DFT results

At the r²SCAN on r²SCAN+rVV10 geometries level, a surface Al atom (bonded to 4 O; 2.4 Å below the adsorbate-free surface's top heavy atom) beside reacted ZnEt2 (split into C2H5Zn (on O) and C2H5 (on Al)) on pristine surface of amorphous Al2O3 (areal coverage of 0.90 per square nanometer) (remark: one small patch, and a learned potential made the glass; other products may be lower) shows a Bader charge of Al (ground state) of 2.48 e and a Bader charge of Al (with the core hole, counting its charge) of 2.93 e.